We ran r2SCAN+rVV10 on a bilayer of GaSe-type Ga2SSe (Se-Ga-Ga-S from the bottom) on GaSe in AbbA BccB stacking (stacking written from the bottom layer up, anion sites capitalized, lattice mismatch fully accommodated by strain) (remark: not checked against measurements) and found that its E_VBM − E_vac (top-side vacuum, k at 0.17 of Γ→K) is -6.024 eV, its VBM weight on layer 1 from the bottom is 46 %, its VBM weight on layer 2 from the bottom is 54 %, its CBM at Γ vs. vacuum (top surface) is -3.892 eV, its fraction of the CBM state localized on layer 1 from the bottom is 22 % and its fraction of the CBM state localized on layer 2 from the bottom is 78 %.